Computed values

With HSE06 ΔSCF, we obtain for an Al atom (bonded to 4 O at 1.75 to 1.79 Å; 3.2 Å from the defect's centre; 1.7 Å into the amorphous Al2O3 from the interface) at a Si dangling bond (backed by two Si and one O) with P in place of the Si (charge -1; spin moment 1 μB; 0.8 Å into the Si from the interface) in a stack of Al₂O₃/Si(001) (remark: atoms' shifts narrowly missed their lab check; one small model of the interface; the mean of any spin-split line; includes a wider rearrangement of the stack; the frozen core made Al's shifts 12% off in test molecules) an Al 2p chemical shift from the average binding energy in the bulk-like region of the amorphous Al₂O₃ in the absence of the defect of -1.36 eV.
Calculations on an Al atom (bonded to 5 O at 1.78 to 1.98 Å; 6.4 Å from the defect's centre; 2.1 Å into the amorphous Al2O3 from the interface) at interstitial H (charge -1; 2.3 Å into the amorphous HfO2 from the interface) in a stack of amorphous HfO2 on amorphous Al2O3 with HSE06 ΔSCF (remark: atoms' shifts narrowly missed their lab check; one small model of the interface; the frozen core made Al's shifts 12% off in test molecules) yield an Al 2p chemical shift from the average binding energy in the bulk-like region of the amorphous Al₂O₃ in the absence of the defect of 0.02 eV.
With r2SCAN ΔSCF on HSE06 geometries, we obtain for an Al atom (bonded to 5 O at 1.81 to 2.11 Å; 2.0 Å from the defect's centre; 2.5 Å into the amorphous Al2O3 from the interface) at an O vacancy (charge 0; 1.9 Å into the amorphous Al2O3 from the interface) in a stack of amorphous Al₂O₃ on an amorphous InGa₃Zn₂O₈ substrate (remark: atoms' shifts narrowly missed their lab check; one small model of the interface; the frozen core made Al's shifts 12% off in test molecules) an Al 2p chemical shift from the average binding energy in the bulk-like region of the amorphous Al₂O₃ in the absence of the defect of 0.75 eV.
With HSE06 ΔSCF on r2SCAN geometries, we obtain for a Zr substitutional on Al complexed with a Ge substitutional on Al (Zr_{Al}–Ge_{Al}) in corundum (Al₂O₃) (charge -2, atom: Al with 3 O at 1.79 Å, 2.5 Å from the defect) (remark: such values missed their lab check, which had only other elements) a ΔEB(Al 2p) relative to the perfect crystal of -1.19 eV.
Calculations on a substitutional B impurity complexed with a substitutional Al impurity (B_{C}–Al_{C}) in diamond (C) (charge 0, atom: Al with 3 C at 1.78 Å and 1 B at 1.93 Å, part of the defect) with PBEsol ΔSCF on r2SCAN geometries (remark: such values missed their lab check, which had only other elements; one k-point can split like atoms by about 0.3 eV) yield an Al 2p binding energy minus that of aluminum substituting for carbon in charge state -1 of 2.28 eV.
Calculations on an added Al atom (bonded to 4 O at 1.74 to 1.81 Å; 2.9 Å into the amorphous HfO2 from the electrode's outer plane) at Al on Hf's site (2.9 Å into the amorphous HfO2 from the electrode's outer plane) in a stack of amorphous HfO2 between Ti3AlC(001) electrodes with PBEsol ΔSCF on r2SCAN geometries (remark: atoms' shifts narrowly missed their lab check; one small model of the interface; includes a wider rearrangement of the stack; the stack's own moments are left out; the frozen core made Al's shifts 12% off in test molecules) yield an Al 2p XPS chemical shift from the mean line of the electrode interior in the defect-free stack of 3.06 eV, an Al 2p initial-state shift with respect to the average binding energy in the electrode interior of the defect-free stack of 1.72 eV and a core-hole relaxation part of the Al 2p chemical shift with respect to the average line inside the electrode in the pristine structure of 1.34 eV.
With r2SCAN ΔSCF, we obtain for a native C interstitial complexed with an Al substitutional on Si (Cᵢ–Al_{Si}) in 4H-CSi [P6₃mc] (4H polytype, charge +1, on the Si site with 4 C at 1.89 to 1.90 Å and the C site with 4 Si at 1.89 Å, atom: Al with 5 C at 1.93 to 2.46 Å, part of the defect) (remark: such values missed their lab check, which had only other elements) an Al 2p binding energy minus that of aluminum substituting for silicon in charge state -1 of 1.44 eV, an initial-state component of the Al 2p XPS chemical shift, referenced to aluminum substituting for silicon in the -1 charge state of 1.44 eV and a final-state contribution to the Al 2p core-level shift relative to Al on the Si site in charge state -1 of 0.00 eV.
Calculations on a Zr substitutional on Sc complexed with an Al substitutional on Sc (Zr_{Sc}–Al_{Sc}) in cubic O₃Sc₂ (charge -1, on the Sc site with 6 O at 2.12 Å and the Sc site with 6 O at 2.08 to 2.16 Å, atom: Al with 6 O at 1.89 to 1.99 Å, part of the defect) with PBEsol ΔSCF on r2SCAN geometries (remark: such values missed their lab check, which had only other elements) yield an Al 2p binding energy minus that of aluminum substituting for scandium in charge state 0 of -0.36 eV.
With r2SCAN ΔSCF on HSE06 geometries, we obtain for an Al atom (bonded to 3 O at 1.71 to 1.78 Å and 1 N at 1.89 Å; bonded to the added N; 0.5 Å into the amorphous Al2O3 from the interface) at an O vacancy with added N (charge +1; 0.1 Å into the amorphous In3GaZn2O8 from the interface) in a stack of amorphous Al₂O₃ on an amorphous In₃GaZn₂O₈ substrate (remark: atoms' shifts narrowly missed their lab check; one small model of the interface; the frozen core made Al's shifts 12% off in test molecules) an Al 2p chemical shift from the average binding energy in the bulk-like region of the amorphous Al₂O₃ in the absence of the defect of 0.28 eV.
With PBEsol ΔSCF on HSE06 geometries, we obtain for an Al atom (bonded to 3 O at 1.83 to 1.84 Å and 1 Al at 2.74 Å; 1.6 Å from the defect's centre; 4.3 Å into the amorphous Al2O3 from the interface at the Si face (0001) of 4H-SiC) at an O vacancy (charge 0; 2.9 Å into the amorphous Al2O3 from the interface at the Si face (0001) of 4H-SiC) in a stack of Al₂O₃/4H-SiC(0001) (remark: atoms' shifts narrowly missed their lab check; one small model of the interface; the frozen core made Al's shifts 12% off in test molecules) an Al 2p chemical shift relative to the same atom in the absence of the defect of -0.92 eV, an Al 2p chemical shift due to initial-state effects, relative to the same atom in the defect-free system of -0.31 eV and an Al 2p ΔBE, final-state part (with defect minus without, same atom) of -0.61 eV.
With r2SCAN ΔSCF on HSE06 geometries, we obtain for an Al atom (bonded to 4 O at 1.76 to 1.83 Å; 2.7 Å from the defect's centre; 1.7 Å into the amorphous Al2O3 from the interface) at an O vacancy with added N (charge +4; spin moment 1 μB; 0.4 Å into the amorphous Al2O3 from the interface) in a stack of amorphous Al2O3 on amorphous InGaZnO4 (remark: atoms' shifts narrowly missed their lab check; one small model of the interface; the mean of any spin-split line; includes a wider rearrangement of the stack; an unsure alignment; atoms move off their sites; the passivant doesn't stay bonded at the defect; the frozen core made Al's shifts 12% off in test molecules) an Al 2p chemical shift from the average binding energy in the bulk-like region of the amorphous Al₂O₃ in the absence of the defect of 1.76 eV.
With r2SCAN ΔSCF, we obtain for a P substitutional on Si complexed with an Al substitutional on Si (P_{Si}–Al_{Si}) in hafnon (HfO₄Si) (charge 0, atom: Al with 4 O at 1.72 to 1.73 Å, part of the defect) (remark: such values missed their lab check, which had only other elements) an Al 2p binding energy minus that of aluminum substituting for silicon in charge state -1 of 0.29 eV, an initial-state component of the Al 2p XPS chemical shift, referenced to aluminum substituting for silicon in the -1 charge state of 0.28 eV and a final-state contribution to the Al 2p core-level shift relative to Al on the Si site in charge state -1 of 0.01 eV.
With PBEsol ΔSCF on r2SCAN geometries, we obtain for an Al substitutional on Zn complexed with an Ag substitutional on Zn (Al_{Zn}–Ag_{Zn}) in wurtzite OZn [P6₃mc] (charge 0, atom: Al with 4 O at 1.74 to 1.80 Å, part of the defect) (remark: such values missed their lab check, which had only other elements) an Al 2p binding energy minus that of aluminum substituting for zinc in charge state +1 of -0.55 eV.
With HSE06 ΔSCF on r2SCAN geometries, we obtain for a Li substitutional on Ga complexed with an Al substitutional on Ga (Li_{Ga}–Al_{Ga}) in hexagonal GaN (charge -2, atom: Al with 4 N at 1.82 to 1.91 Å, part of the defect) (remark: such values missed their lab check, which had only other elements) an Al 2p binding energy minus that of aluminum substituting for gallium in charge state 0 of -1.04 eV.
With r2SCAN ΔSCF on HSE06 geometries, we obtain for an Al atom (bonded to 4 O at 1.73 to 1.81 Å; 2.2 Å from the defect's centre; 2.6 Å into the amorphous Al2O3 from the interface at the Ga face (0001) of Al0.25Ga0.75N) at an O vacancy (charge +2; 3.0 Å into the amorphous Al2O3 from the interface at the Ga face (0001) of Al0.25Ga0.75N) in a stack of Al₂O₃ on (0001) Al₀.₂₅Ga₀.₇₅N (remark: atoms' shifts narrowly missed their lab check; one small model of the interface; the glass has partly ordered; the frozen core made Al's shifts 12% off in test molecules) an Al 2p chemical shift relative to the same atom in the absence of the defect of 1.08 eV.
With PBEsol ΔSCF on r2SCAN geometries, we obtain for Al on Zr's site next to Ge on Zr's site in monoclinic ZrO2 [P21/c] (charge -1, atom: Al with 6 O at 1.88 to 2.23 Å, part of the defect) (remark: such values missed their lab check, which had only other elements) an Al 2p binding energy minus that of aluminum substituting for zirconium in charge state -1 of -0.26 eV.